First-principles data

rhombohedral Mn5AsTe4 (R-3m, No. 166) by r2SCAN => net magnetic moment μ 0.4 μ_B/atom
CsMnF4 (P4/n) by r2SCAN+rVV10 => mass density 4.48 g/cm^3, E_hull (compound itself excluded from the hull) -16 meV atom⁻¹, cohesive energy per atom 4.36 eV/atom
monoclinic Cs2CrI4 (P21/m, No. 11) by PBE => mass density 3.75 g/cm^3, E_hull (compound itself excluded from the hull) 80 meV atom⁻¹, cohesive energy per atom 2.54 eV/atom
orthorhombic AgPaS3 (Cmcm, No. 63) by r2SCAN => modulus of elasticity in shear 19 GPa, elastic modulus (E) 52 GPa